Ba2MgAgAu [P4/nmm]; r2SCAN; absorption of a small sphere in water (400 to 700 nm) 63 μm²/μm³; absorption of a small sphere in water (700 to 1350 nm) 5.3 μm²/μm³
tetragonal Sc2PdIn8 [No. 123]; r2SCAN; absorption of a small sphere in water (400 to 700 nm) 12 μm²/μm³; absorption of a small sphere in water (700 to 1350 nm) 3.8 μm²/μm³